First-principles data

film of fcc Co (111) on HgCdTe2 (100) [zincblende (110)] by r2SCAN+rVV10 -> shortest distance across the interface 2.48 angstrom, interface dipole (ID) 0.76 eV
bilayer with MoS2 on top of BiOI by r2SCAN+rVV10 -> binding energy between the layers 14.10 meV/Å², interlayer separation 3.587 angstrom, interfacial dipole shift 0.078 eV
Bi12GeO20 (110) on top of AlInP2 (112) [zincblende (110)] by r2SCAN+rVV10 with HSE06 band edges -> barrier height for holes going from Bi12GeO20 to AlInP2 -0.99 eV
interfacial Pt_Sc in Sc3Si5(11-20)/Si(001), at a coverage of 0.56 × 10¹⁴ atoms cm⁻² by r2SCAN meta-GGA (remark: another sort of site lies lower; an idealized interface; this method failed its lab check) -> bulk-to-interface segregation energy ΔE_seg (Sc3Si5 bulk reference) -0.92 eV, change in the conduction-band Schottky barrier with dopant segregation (doped − undoped) 0.03 eV
Hg0.125Mg0.875Te/CdS0.0625Te0.9375 interface on CdTe(001) by HSE06 with spin–orbit coupling -> barrier height for electrons going from Hg0.125Mg0.875Te to CdS0.0625Te0.9375 -0.829 eV, barrier height for holes going from Hg0.125Mg0.875Te to CdS0.0625Te0.9375 -0.455 eV, calculated band gap of Hg0.125Mg0.875Te 2.456 eV, calculated band gap of CdS0.0625Te0.9375 1.172 eV
interface between crystalline ScZrC2 and amorphous HfO2, with 7 interfacial O atoms per nm² by r2SCAN with HSE06 band edges (remark: a learned potential made the glass; doubtful) -> hole injection barrier 3.285 eV
I41/amd YSi2(001) on I-42d AgGaTe2(103) by r2SCAN+rVV10 -> shortest distance across the interface 2.42 angstrom, interface dipole (ID) -0.54 eV
film of SrF2 (111) on VN (100) by r2SCAN+rVV10 (remark: this method missed its lab check) -> bulk-crystal DC dielectric constant of the film material in the thickness direction 6.49, bulk high-frequency dielectric constant of the film material along the film normal 2.18
interface between crystalline HfTa and amorphous HfSiO4, with 7 interfacial O atoms per nm² by r2SCAN with HSE06 band edges (remark: a learned potential made the glass; doubtful) -> hole injection barrier 4.852 eV
Tm2O2S (0001) on top of ilmenite-type CaSnO3 (0001) by r2SCAN+rVV10 with HSE06 band edges (remark: 4f levels left out) -> barrier height for holes going from Tm2O2S to CaSnO3 2.28 eV, barrier height for electrons going from CaSnO3 to Tm2O2S 1.61 eV
TaCr2 on an AlSb (001) substrate by r2SCAN meta-GGA -> interfacial energy per unit area (γ_int) 1.22 J m⁻²
HfGe2 on a CdZnTe2 (001) substrate by r2SCAN meta-GGA -> interfacial energy per unit area (γ_int) 0.61 J m⁻²
interface between crystalline Zr3HfC4 and amorphous ZrO2, with 4.5 interfacial O atoms per nm² by r2SCAN meta-GGA (remark: a learned potential made the glass) -> vacuum work function of the electrode cleaved from the insulator 4.605 eV
Pnma Pt3Ge2(100) on R-3m BaGeF6(10-10) by r2SCAN+rVV10 with HSE06 band edges (remark: this method failed a lab check: a barrier's change between two metals on one substrate) -> electron injection barrier 2.55 eV, hole injection barrier 6.00 eV
film of AgTaF6 (001) on CaO (100) by r2SCAN+rVV10 -> W_sep 0.88 J m⁻², shortest distance across the interface 2.09 angstrom, interface dipole (ID) 0.73 eV
GaAs0.5Sb0.5/Al0.0625Ga0.9375As0.625Sb0.375 on InP(001) by HSE06 with spin–orbit coupling -> barrier height for electrons going from GaAs0.5Sb0.5 to Al0.0625Ga0.9375As0.625Sb0.375 -0.060 eV, barrier height for holes going from GaAs0.5Sb0.5 to Al0.0625Ga0.9375As0.625Sb0.375 0.041 eV, calculated band gap of GaAs0.5Sb0.5 0.741 eV, calculated band gap of Al0.0625Ga0.9375As0.625Sb0.375 0.722 eV